{"compound": "Hf3Rh5 on GaAs(001)", "method": "r2SCAN meta-GGA", "energy per unit interface area [J/m^2]": 0.88}
{"compound": "film of Nb5N6(10-10) on SrMoO4(001)", "method": "r2SCAN+rVV10 with HSE06 band edges", "remark": "this method failed a lab check: a barrier's change between two metals on one substrate", "φ_Bn [eV]": 0.71, "φ_Bp [eV]": 4.47}
{"compound": "I-42d CdSnP2(100) on F-43m AlAs(100), fit 2", "method": "HSE06 hybrid DFT", "remark": "not checked against measurements", "barrier height for holes going from CdSnP2 to AlAs [eV]": 0.10, "barrier height for electrons going from AlAs to CdSnP2 [eV]": -0.68}
{"compound": "P63/mmc InGaO3(10-10) on R-3m KHoS2(0001)", "method": "r2SCAN+rVV10 with HSE06 band edges", "remark": "4f levels left out", "barrier height for holes going from InGaO3 to KHoS2 [eV]": -2.73, "barrier height for electrons going from KHoS2 to InGaO3 [eV]": -2.61}
{"compound": "film of SrF2(110) on CuGaSe2(110)", "method": "r2SCAN+rVV10", "work of separation (WoS) [J/m^2]": 0.65, "shortest interatomic distance across the interface [Å]": 1.90, "dipole-induced potential shift at the interface [eV]": -2.14}
{"compound": "film of ferroelectric orthorhombic ZrO2(100) on Cu(100)", "method": "r2SCAN+rVV10", "remark": "an idealized interface; this method failed its lab check", "ion-relaxed inverse interfacial capacitance C_i⁻¹ [m²/F]": 0.8, "relaxed-ion EOT penalty [Å]": 0.3}
{"compound": "Ge- or Si-site B at the SiO2-on-Si0.75Ge0.25(001) interface", "system": "1.66×10¹⁴ per cm²", "method": "r2SCAN meta-GGA", "remark": "energies inside the insulator are largely the cost of charging the slab; an idealized interface; this method failed its lab check", "energy with respect to the main interfacial site when replacing silicon in the first atomic layer of Si0.75Ge0.25 [eV]": 0.63, "energy difference ΔE (Si site in the bulk-like region of SiO2 minus main interfacial site) [eV]": 3.34, "energy difference ΔE (O site in the bulk-like region of SiO2 minus main interfacial site) [eV]": 2.75, "interstitial site energy in the bulk-like region of SiO2, referenced to the main interfacial site [eV]": 2.79}
{"compound": "zirconium substitution for cobalt at the seven-fold CoSi2(001)/Si(001) interface", "system": "0.84×10¹⁴ per cm²", "method": "r2SCAN meta-GGA", "remark": "another sort of site lies lower; the contact is strongly strained; an idealized interface; this method failed its lab check", "segregation energy E_seg from the CoSi2 interior [eV]": -3.35}
{"compound": "ZrB2 contact to 3C-SiC(110)", "method": "r2SCAN meta-GGA", "energy per unit interface area [J/m^2]": 3.30}
{"compound": "film of CoSi(110) on PbTi3O7(100)", "method": "r2SCAN+rVV10", "remark": "this method failed a lab check: work of separation", "work of separation (WoS) [J/m^2]": 0.83}
{"compound": "InGaAs (In content 37.5%)/InP grown on InP(001)", "method": "HSE06+SOC", "barrier height for electrons going from In0.375Ga0.625As to InP [eV]": 0.299, "barrier height for holes going from In0.375Ga0.625As to InP [eV]": 0.484, "calculated bandgap of In0.375Ga0.625As [eV]": 0.602, "calculated bandgap of InP [eV]": 1.384}
{"compound": "film of SrMg(110) on NiAl(110)", "method": "r2SCAN+rVV10", "work of separation (WoS) [J/m^2]": 1.98, "shortest interatomic distance across the interface [Å]": 2.82, "contact potential difference Φ(SrMg) − Φ(NiAl) [eV]": -1.90}